[rev-vdW-DF2] Al(hfac)(CH3)2 adsorbed on Rh(100), hfac: hexafluoroacetylacetonate: change in zero-point energy upon adsorption = -0.06 eV, sum of net atomic Bader charges over the adsorbate = -0.09 e, Δφ on adsorption at 1.82 nm² per adsorbate = -0.25 eV, highest unscaled harmonic adsorbate frequency ω_max = 3089 1/cm